When a C atom (bonded to O and Mo; one of 5 alike) of intact adsorbed Mo(CO)6 on Mo(110) with half a monolayer of O adsorbed at three-fold hollows in a (2×1) pattern (coverage 0.89 per nm²) is calculated with r2SCAN ΔSCF on r2SCAN+rVV10 geometries (remark: not checked against measurements; at best metastable, as a reacted form is lower), the chemical shift ΔE_b of the C 1s photoelectron line after adding the work function of the surface without adsorbates, taking C attached to O and Mo in gas-phase Mo hexacarbonyl as zero is -2.14 eV, the initial-state part of the C 1s shift (relative to C bonded to O and Mo in gaseous hexacarbonylmolybdenum, after adding the adsorbate-free surface's work function) is -0.05 eV and the final-state (screening) part of the C 1s shift (relative to C bonded to O and Mo in gaseous hexacarbonylmolybdenum, after adding the adsorbate-free surface's work function) is -2.09 eV.